crystal; symmetry; theory; result
trigonal Cu3O2Rb; P-3m1; DFT (r2SCAN); "band gap pressure coefficient 38.3 meV/GPa; computed derivative of the band gap with respect to ln V -0.72 eV; computed logarithmic volume derivative of the minimum direct bandgap -0.98 eV; bulk modulus 18.8 GPa"
monoclinic MoNaO5Sb; P21/c; DFT (r2SCAN); single-crystal elastic constant C46 4.4 GPa
tetragonal Co2Fe6N; I4/mmm; DFT (r2SCAN); "interband contribution to ε2 at 0.5 eV 66; interband contribution to ε2 at 0.75 eV 55; interband contribution to ε2 at 1 eV 44; interband contribution to ε2 at 1.25 eV 36; interband contribution to ε2 at 1.5 eV 28; interband contribution to ε2 at 2 eV 22"
rhombohedral Mn3NdO12V4; R-3; r2SCAN+U; "electric field gradient (EFG) Vzz at manganese nuclei 10.9 ×10²¹ V/m²; Mn-site field-gradient asymmetry parameter 0.33; magnitude of e²qQ/h at the Mn site 86.7 MHz; highest nuclear quadrupole resonance frequency of manganese 25.5 MHz"
rhombohedral Ag6F12Ta; R-3; DFT (r2SCAN); "modulus of rigidity 4.5 GPa; modulus of elasticity 13.2 GPa; Poisson's ratio σ 0.45; calculated density 5.81 g/cm^3; bulk modulus 44.0 GPa; universal anisotropy index A^U 1.9"
cubic O7Si2V2; Fd-3m; r2SCAN+U; average volume per atom 8.6 Å^3/atom
orthorhombic Er3FO10Se2Si; Pnna; DFT (r2SCAN); energy spacing of the two uppermost valence bands 0.00 eV
orthorhombic Ag5Ga2Zn; Pbam; DFT (r2SCAN); "magnitude of e²qQ/h at the Ga site 3.43 MHz; highest nuclear quadrupole resonance frequency of gallium 1.77 MHz"
tetragonal Hf4MgN5; I4/m; DFT (r2SCAN); "number of 5d electrons per hafnium atom in filled states 2.3; centroid of the occupied Hf 5d PDOS (EF = 0) -4.79 eV; number of 2p electrons per nitrogen atom in filled states 4.3; centroid of the occupied N 2p PDOS (EF = 0) -5.39 eV"
cubic Cr4CuMgSe8; F-43m; hybrid DFT (HSE06); computed band gap 0.00 eV
orthorhombic BPd6; Fddd; DFT (r2SCAN); "mean Bader basin volume V_Bader of Pd 15.5 Å3; mean Bader basin volume V_Bader of B 5.3 Å3"
monoclinic BrIOTl4; P21/m; r2SCAN+rVV10; "number of 5p electrons per iodine atom in filled states 5.2; occupied I 5p band center relative to the valence band maximum -1.42 eV; number of 4p electrons per bromine atom in filled states 5.3; occupied Br 4p band center relative to the valence band maximum -2.00 eV"